Simulation summary

According to BLYP, Nb3Mn2Pd in P4/mmm, tetragonal has an energy of formation of -0.17 eV/atom.
According to PBEsol, Ge2AlTaO6 in R-3m, rhombohedral has an energy of formation of -2.10 eV/atom.
At the r2SCAN+SOC level, Ca3Cu2 in P-3m1 shows an energy of formation of 0.03 eV/atom.
According to r2SCAN, Mo6B2Ge in P312, trigonal has an energy of formation of 0.21 eV/atom.
According to AM05, LaHf2Cd3In6 in C2/m, monoclinic (remark: doubtful: it includes the strain energy of another functional's geometry) has an energy of formation of -0.23 eV/atom.
According to PBEsol, NbCo4Ag in F-43m, cubic has an energy of formation of -0.02 eV/atom.
At the PBEsol level, Ta2NbPt in Fm-3m shows an energy of formation of -0.29 eV/atom.
At the HSE06 level, LuNi4Al in F-43m shows an energy of formation of -0.40 eV/atom.